Q: What does r2SCAN molecular dynamics give for a primary N recoil in BN (F-43m, No. 216) (4 B nearest neighbours, 184-atom supercell at 0 K, initial velocity ~3° from [110] and 33° from the vector to one of those neighbours, aimed to pass 0.1 Å from the N atom 2.5 Å ahead) (remark: not checked against measurements)?
A: The total formation energy of the relaxed defects left by a recoil of 29.7 eV is 14.58 eV.

Task: estimate the RPBE on r2SCAN geometries result for a primary W recoil in WS2 (2H polytype, 6-fold S-coordinated, 150-atom supercell at 0 K, r2SCAN+rVV10 lattice constants, recoil along [0.69 0.31 -1 -0.51], 31° from the nearest bond direction, impact parameter 1.2 Å to the S atom 2.1 Å ahead, single trajectory at a 17.2 eV recoil) (remark: not checked against measurements).
Answer: stored energy of the relaxed damage 9.38 eV

Q: What does r2SCAN molecular dynamics give for a primary O recoil in ZnGaInO4 (layered, Ga/Zn-ordered structure, axes b < a < c, bonded to 3 In and 1 Zn, 182-atom cell at 0 K, kicked along [0.54 -0.85 1], 38° from pointing at a bonded neighbour, on a line that passes 0.7 Å from the O atom 4.7 Å ahead) (remark: not checked against measurements)?
A: The total formation energy of the relaxed defects left by a recoil of 18.8 eV is 6.06 eV and the total formation energy of the relaxed defects left by a recoil of 20.6 eV is 6.03 eV.